TiVMoMn (P4mm) was studied in r2SCAN, where its formation energy equals -0.10 eV/atom.
SrRh3BAs (No. 63) was studied in r2SCAN, where its formation energy equals -0.60 eV/atom.
Within r2SCAN, TlSc2PuO8 (No. 65) is found to have a formation energy of -2.59 eV/atom.
Within r2SCAN, ScTa4Fe5 (P4/mmm) is found to have a formation energy of -0.04 eV/atom.
Within r2SCAN+U, La3CuCo2O9 (No. 165) is found to have a formation energy of -2.47 eV/atom.
NiGaAlO4 (Imma) was studied in r2SCAN+U, where its formation energy equals -2.38 eV/atom.
Within r2SCAN, Na2Mn2VSe4 (No. 12) is found to have a formation energy of -1.09 eV/atom.
Within r2SCAN+rVV10, LiUI4Cl2 (C2) is found to have a formation energy of -1.35 eV/atom.